Computed values

Crystal, Symmetry, System, Functional, Quadrupole coupling eQVzz/h of ⁶⁹Ga [MHz], Net spin on the atom (in its Voronoi cell) [electrons]
wurtzite GaN, P63mc, "Mo on Ga's site, charge +2, spin 1/2, about Cs symmetry, nucleus: Ga with 4 N at 1.93 to 2.03 Å, 3.26 Å from the atom with the most spin, mean of 2 alike", PBEsol on HSE06 geometries, 25.2, 0.012
monoclinic Ga2O3, -, "chlorine–iron defect pair (Cl(O)–Fe(Ga)), charge +1, spin 5/2, on the O site with 3 Ga at a mean 1.91 Å and the Ga site with 6 O at a mean 2.00 Å, about C1 symmetry, nucleus: Ga with 4 O at 1.83 to 1.86 Å, 3.38 Å from the atom with the most spin", DD-PBE0 on HSE06 geometries, -15.1, 0.006